According to optB88-vdW//rev-vdW-DF2, N(CH3)2* → CH3NCH2* + H* on Mo(321) (remark: the same calculation in rev-vdW-DF2 missed its lab check) has a transition-state energy relative to the adsorbed reactant of 0.56 eV.
At the optB88-vdW//rev-vdW-DF2 level, CH3CHCHC* → CH3CCHC* + H* on Ru(10-15) (remark: the same calculation in rev-vdW-DF2 missed its lab check) shows a transition-state energy relative to the adsorbed reactant of 0.31 eV.
According to r2SCAN+rVV10//rev-vdW-DF2, the bond-breaking step that turns adsorbed BBB into adsorbed B2 plus boron adatom on Al/Sc-terminated Al3Sc(111) (remark: the same calculation in rev-vdW-DF2 missed its lab check; the surface itself rearranges) has a transition-state energy relative to the adsorbed reactant of 1.01 eV.
According to rev-vdW-DF2, the reaction TaNBr* → TaN* + Br* on N-terminated ε-TaN(10-11) (remark: this method missed its lab check) has a transition-state energy relative to the adsorbed reactant of 0.38 eV.
According to optB88-vdW//rev-vdW-DF2, the reaction Hf(N(CH3)2)2(NH3)* → Hf(N(CH3)2)(NH3)* + N(CH3)2* on Hf/N-terminated HfN(100) (remark: the same calculation in rev-vdW-DF2 missed its lab check; the program warned about an electronic state) has a transition-state energy relative to the adsorbed reactant of 1.39 eV.
According to RPBE//rev-vdW-DF2, W(CH3)Cl4(a) → WCl4(a) + CH3(a) on the tungsten (110) surface has a transition-state energy relative to the adsorbed reactant of 0.53 eV.
At the RPBE//rev-vdW-DF2 level, the reaction MoO2(NH3)Cl2* → MoO2(NH3)Cl* + Cl* on Mo/N-terminated β-Mo2N(001) shows a transition-state energy relative to the adsorbed reactant of 0.36 eV.
According to rev-vdW-DF2, CH2CHCO* → CH2CCO* + H* on Rh(111) (remark: this method missed its lab check) has a transition-state energy relative to the adsorbed reactant of 0.84 eV.